Computed values

With HISS, we obtain for a (11-20)-oriented Na<sub>2</sub>LiCoH<sub>6</sub> surface (P-3m1) (7.5 Å thin film) a calculated smallest direct gap of 4.432 eV.